DFT results

TaNb6In [Pm-3] by r2SCAN meta-GGA → bulk elastic modulus 174 GPa